Computed values

According to DFT (r2SCAN), a Ga atom (bonded to 4 O; 2.38 Å from the defect) at an O vacancy (charge +2; the missing O was bonded to 3 Ga; nearest metals Ga at 1.4 Å, Ga at 2.2 Å, Ga at 2.4 Å, Ga at 3.4 Å and Ga at 3.5 Å) in amorphous InGaO_x (In/Ga = 1/5) (remark: not checked against measurements; a learned potential made the glass; the structure isn't a minimum in HSE06; includes a lasting rearrangement of the glass; without the cell's charged background, about 0.2 eV higher per unit of positive charge; with the core hole its sign may differ) has a Ga 1s binding energy shift in the initial-state approximation, relative to the Ga mean in the pristine film of 0.10 eV and a Ga 1s binding energy shift in the initial-state approximation, relative to the same atom without the defect of 0.36 eV.
According to DFT (r2SCAN), a Ga atom (neighbours O at 1.85, 1.96, 2.03 and 2.04 Å; H at 1.75 Å; nearest metal Ga at 2.94 Å; 1.75 Å from the defect) at an O vacancy holding two H (charge +2; as one H on metal and a hydroxyl; the missing O was bonded to 1 In and 2 Ga; nearest metals Ga at 1.9 Å, In at 2.2 Å, Ga at 2.5 Å, Ga at 2.8 Å and Ga at 3.6 Å) in amorphous In-Ga oxide (In:Ga = 1:2) (remark: not checked against measurements; a learned potential made the glass; without the cell's charged background, about 0.2 eV higher per unit of positive charge; with the core hole its sign may differ) has a Ga 1s binding energy shift in the initial-state approximation, relative to the Ga mean in the pristine film of 0.46 eV and a Ga 1s binding energy shift in the initial-state approximation, relative to the same atom without the defect of 0.43 eV.
At the DFT (r2SCAN) level, a Ga atom (bonded to 4 O; 3.43 Å from the defect) at interstitial H (charge -1; as H on metal; nearest metals Ga at 1.6 Å, In at 2.1 Å, Ga at 3.0 Å, Ga at 3.1 Å and Ga at 3.4 Å) in amorphous InGaO_x (In/Ga = 2/1) (remark: not checked against measurements; a learned potential made the glass; usually not the lowest form at this charge; without the cell's charged background, about 0.2 eV higher per unit of positive charge; with the core hole its sign may differ) shows a Ga 1s binding energy shift in the initial-state approximation, relative to the Ga mean in the pristine film of 0.11 eV and a Ga 1s binding energy shift in the initial-state approximation, relative to the same atom without the defect of 0.06 eV.
At the DFT (r2SCAN) level, a Ga atom (bonded to 4 O; 3.05 Å from the defect) at interstitial H (charge +1; as a hydroxyl; nearest metals Zn at 2.3 Å, Zn at 2.3 Å, Ga at 2.4 Å, Zn at 2.5 Å and Ga at 3.0 Å) in amorphous GaZnO_x (Ga/Zn = 1/1) (remark: not checked against measurements; a learned potential made the glass; without the cell's charged background, about 0.2 eV higher per unit of positive charge; with the core hole its sign may differ) shows a Ga 1s binding energy shift in the initial-state approximation, relative to the Ga mean in the pristine film of 0.21 eV and a Ga 1s binding energy shift in the initial-state approximation, relative to the same atom without the defect of 0.10 eV.
According to DFT (r2SCAN), a Ga atom (bonded to 5 O; 3.47 Å from the defect) at an O vacancy with one H 2.9 Å away (charge -1; as H on metal; the missing O was bonded to 3 Ga; the metals nearest to the vacant site are Ga at 1.5 Å, Ga at 1.6 Å, Ga at 2.1 Å, Ga at 3.1 Å and Ga at 3.5 Å) in amorphous GaZnO_x (Ga/Zn = 5/1) (remark: not checked against measurements; a learned potential made the glass; metals trap two of the electrons; without the cell's charged background, about 0.2 eV higher per unit of positive charge; with the core hole its sign may differ) has a Ga 1s binding energy shift in the initial-state approximation, relative to the Ga mean in the pristine film of -0.23 eV and a Ga 1s binding energy shift in the initial-state approximation, relative to the same atom without the defect of -0.04 eV.
At the DFT (r2SCAN) level, a Ga atom (bonded to 4 O; 3.32 Å from the defect) at an O vacancy (charge +2; the missing O was bonded to 3 Ga; nearest metals Ga at 1.7 Å, Ga at 2.0 Å, Ga at 2.8 Å, Ga at 3.3 Å and Ga at 3.3 Å) in Ga2O3 with an amorphous structure (remark: not checked against measurements; a learned potential made the glass; includes a lasting rearrangement of the glass; without the cell's charged background, about 0.2 eV higher per unit of positive charge; with the core hole its sign may differ) shows a Ga 1s binding energy shift in the initial-state approximation, relative to the Ga mean in the pristine film of -0.19 eV and a Ga 1s binding energy shift in the initial-state approximation, relative to the same atom without the defect of 0.10 eV.
At the DFT (r2SCAN) level, a Ga atom (bonded to 4 O; 2.00 Å from the defect) at an O vacancy (charge +2; the missing O was bonded to 2 Ga and 1 Zn; nearest metals Ga at 2.0 Å, Ga at 2.3 Å, Zn at 2.5 Å, Ga at 3.1 Å and Ga at 3.4 Å) in amorphous GaZnO_x (Ga/Zn = 2/1) (remark: not checked against measurements; a learned potential made the glass; includes a lasting rearrangement of the glass; without the cell's charged background, about 0.2 eV higher per unit of positive charge; with the core hole its sign may differ) shows a Ga 1s binding energy shift in the initial-state approximation, relative to the Ga mean in the pristine film of 0.53 eV and a Ga 1s binding energy shift in the initial-state approximation, relative to the same atom without the defect of 0.40 eV.
According to DFT (r2SCAN), a Ga atom (with a share of the trapped electrons; neighbours O at 1.97, 2.01 and 2.04 Å; nearest metal Zn at 2.90 Å; 1.65 Å from the defect) at an O vacancy with one H 3.1 Å away (charge -1; as H on metal; the missing O was bonded to 3 Ga; the metals nearest to the vacant site are Ga at 1.6 Å, Ga at 2.3 Å, Ga at 2.6 Å, Ga at 3.0 Å and Zn at 3.2 Å) in amorphous In-Ga-Zn-O (In:Ga:Zn = 1:4:1) (remark: not checked against measurements; a learned potential made the glass; it may ionize in a larger cell; metals trap two of the electrons, and in HSE06 such forms are almost never as stable as charge +1; includes a lasting rearrangement of the glass; without the cell's charged background, about 0.2 eV higher per unit of positive charge; with the core hole its sign may differ) has a Ga 1s binding energy shift in the initial-state approximation, relative to the Ga mean in the pristine film of -0.57 eV and a Ga 1s binding energy shift in the initial-state approximation, relative to the same atom without the defect of -0.89 eV.
According to DFT (r2SCAN), a Ga atom (with a share of the trapped electrons; neighbours O at 1.86, 1.93 and 1.94 Å; nearest metal Ga at 2.49 Å; 3.1 Å from the defect) at interstitial H (charge -1; as a hydroxyl; nearest metals In at 2.3 Å, Ga at 2.5 Å, Ga at 2.6 Å, Ga at 2.7 Å and Zn at 3.0 Å) in amorphous In-Ga-Zn-O (In:Ga:Zn = 2:3:1) (remark: not checked against measurements; a learned potential made the glass; metals trap two of the electrons, and in HSE06 such forms are almost never as stable as charge +1; includes a lasting rearrangement of the glass; without the cell's charged background, about 0.2 eV higher per unit of positive charge; with the core hole its sign may differ) has a Ga 1s binding energy shift in the initial-state approximation, relative to the Ga mean in the pristine film of 0.01 eV and a Ga 1s binding energy shift in the initial-state approximation, relative to the same atom without the defect of 0.18 eV.